DFT results

crystal; symmetry; system; method; calculated band gap [eV]
CaLa2ThN4(100) slab; I4/mmm; 10.2 Å film; r2SCAN meta-GGA; 1.4
ZrWSi; -; (001) film, about 8 Å thick (on the ordered crystal's own axes); HSE06 hybrid DFT; 0.0